First-principles data

crystal & space group & case & theory & workfunction [eV] \\
\hline
Zn$_2$CuIr (100) & P4/mmm & top layer half a layer of CuZn, then IrZn & r²SCAN & 4.17 \\
PdFe$_3$N (111) & Pm-3m & top layer Fe$_3$Pd, then N & r²SCAN & 4.72 \\
ThCr2Si2-type SrCo2Si2 & I4/mmm & (103) surface, ending in Co over Si & r²SCAN & 3.49 \\
Sc2SbSe & Pnma & (001) surface, ending in Sc over Sb & r²SCAN & 2.43 \\
Sc$_8$As$_4$S$_3$ (001) & C2/m & top layer Sc$_4$As$_3$, then Sc$_4$AsS$_3$ & r²SCAN & 3.59 \\
Cu$_2$BS$_3$ (010) & Cc & top layer BS$_2$, then Cu & r²SCAN & 5.85 \\
delta′-dititanium nitride (110) & - & top layer half a layer of Ti$_2$N, then Ti$_2$N & r²SCAN & 3.23 \\
ScGd$_3$O (110) & Pm-3m & top layer half a layer of GdScO, then 2 Gd & r²SCAN & 3.09 \\